First-principles data

trigonal ordered SnCd$_{0.75}$Hg$_{0.25}$S$_{2}$ in P$\bar{3}$m1 by DFT (r2SCAN) (remark: doubtful: the cell and its end members may not have kept one structure) → formation energy referenced to the P$\bar{3}$m1 phases of SnHgS$_{2}$ and SnCdS$_{2}$ 185.2 meV/atom
rhombohedral CaIrGaAl in R3m by MACE-MPA-0 (machine-learned potential) → volume 21.0 A^3/atom
tetragonal BaIr$_{2}$As$_{2}$(100) in I4/mmm, thickness t = 4.0 Å by MS-PBEl → vacuum work function 4.30 eV
HfGeO4 in Cmmm by DFT-LDA → calculated largest eigenvalue gap in the neighborhood of the Fermi level 1.582 eV, calculated E$_{LUMO}$ − E$_{HOMO}$ 1.582 eV
monoclinic RhPt$_{8}$Pd$_{2}$(100) in C2/m, thickness t = 13.6 Å by MVS → vacuum work function 4.80 eV
beta-TaNO in P2$_{1}$/c, Pt dopant on a Ta site (PtTa), 1 in every 8 substituted by N12 → total spin moment m$_{s}$ of the cell 1 μB, highest spin moment of any atom 0.457 μB
rhombohedral Ca$_{2}$LaFeO$_{6}$ in R$\bar{3}$, neutral interstitial H (H$_{i}$), 40 atoms per supercell by hybrid DFT (HSE06) (remark: not the ground state) → calculated largest eigenvalue gap in the neighborhood of the Fermi level 2.082 eV, calculated E$_{LUMO}$ − E$_{HOMO}$ 2.082 eV, total spin moment m$_{s}$ of the cell 13 μB, highest spin moment of any atom 3.354 μB
tetragonal Ca$_{5}$Ge$_{3}$H in I4/mcm, neutral missing Ge atom (VGe) (9-fold site), 36 atoms per supercell by hybrid DFT (HSE06) → DOS within ~0.4 eV of E$_{F}$ 0.334 states/eV per atom
hexagonal Sc$_{2}$As in P$\bar{6}$2m by DFT (PBEsol) → DOS within ~0.2 eV of E$_{F}$ 1.239 states/eV per atom
Cd2HgSeTe2 in C2, P substituting for Te, 1 in 8 by optPBE-vdW (remark: doubtful: it includes the strain energy of another functional's geometry) → ΔE$_{sub}$ 1.33 eV
tetragonal BaLaNiRuO$_{6}$(100) in I$\bar{4}$, thickness t = 11.1 Å by hybrid DFT (HSE06) → calculated band gap E$_{g}$ 2.08 eV
hexagonal CaZnPH(11$\bar{2}$0) in P6$_{3}$mc, thickness t = 7.9 Å by r2SCAN+rVV10 → surface energy per unit area 0.94 J m⁻²